{"compound": "Ti4AuC2As", "space_group": "P-6m2, no. 187", "system": "As(Au)^{×} center, 32-atom supercell", "method": "r²SCAN", "average outward relaxation of the first-neighbor shell around the defect [Å]": -0.004, "maximum atomic displacement in the host lattice [Å]": 0.030}
{"compound": "ZrCr2Al4", "space_group": "I4/mmm, no. 139", "system": "V(Zr)^{×} center, 28-atom supercell", "method": "r²SCAN", "average outward relaxation of the first-neighbor shell around the defect [Å]": -0.034, "maximum atomic displacement in the host lattice [Å]": 0.366}